First-principles data

We ran r²SCAN on MoNBr in Cmmm, no. 65 (under 6 GPa) and found that its N(E) within ~0.2 eV of E_F is 0.621 states/eV per atom. We ran MACE-MPA-0 (machine-learned potential) on rutile germanium(IV) oxide (+2.25% (110) biaxial strain, out-of-plane dimension fixed) and found that its strain energy is 17.40 meV atom⁻¹ and its mean in-plane normal stress in the tension-positive convention is 12.09 GPa. We ran PET-OMAD-S (machine-learned potential) on TiTaC in Imma (+1.5% biaxial strain in the (001) plane) and found that its strain energy is 1.016 meV atom⁻¹ and its mean in-plane normal stress in the tension-positive convention is 1.389 GPa. Measurements on AuTeI (P21/c) find an optical gap of 0.9 eV (approximate value, spectral reflectance). We ran PBE0@PBE on AuTeI in P2_1/c, no. 14 and found that its calculated direct gap E_g,dir is 2.078 eV. We ran r²SCAN on HfTiO4 in C2/m (+3% uniaxial strain along [010]) and found that its electron effective mass is 0.89 m_e. We ran PBE on Li2AgGe in R-3m, no. 166 (under 3 GPa) and found that its calculated VBM–CBM gap is 0.00 eV. We ran LDA on Sn4Hf3GeN8 in Pm, no. 6 (ε_biax = -0.5% in the (100) plane) and found that its unit-cell parameter a is 5.362 Å, its b-axis lattice constant is 5.809 Å, its unit cell dimension c is 7.904 Å, its density is 8.060 g/cm^3, its mean nearest-neighbor separation is 2.014 Å and its minimum first-shell coordination distance d_min of Sn is 2.175 Å. We ran PBE+U on TeMoO6 in P4mm, no. 99 and found that its calculated VBM–CBM gap is 0.25 eV. When a two-dimensional (2D) nanosheet of InGa5Te6 (ε_biax = -2.4% in plane) is calculated with r2SCAN+D3(BJ), the hole effective mass (harmonic mean over directions) is 0.382 m_e. We ran CHGNet 0.3.0 (machine-learned potential) on HfNbV2O8 in P2/m, no. 10 and found that its polycrystalline shear modulus in the Voigt-Reuss-Hill approximation is 58.59 GPa, its VRH Young's modulus is 158.9 GPa, its Poisson's ratio (Voigt–Reuss–Hill average) is 0.356, its polycrystalline longitudinal sound velocity is 6.590 km s⁻¹, its polycrystalline shear wave velocity is 3.117 km s⁻¹ and its elastic-constant Debye temperature T_D is 462.6 K. When CuFe5Se6 in P-3m1, no. 164 is calculated with SevenNet-l3i5 (machine-learned potential) (remark: without LO-TO splitting), the maximum zone-center phonon frequency (no LO-TO splitting) is 255 cm^-1. Experiment gives GaP (F-43m) a static permittivity of 11.1 (zincblende, 300 K). We ran PBEsol on gallium monophosphide (GaP) and found that its static k value is 12.6.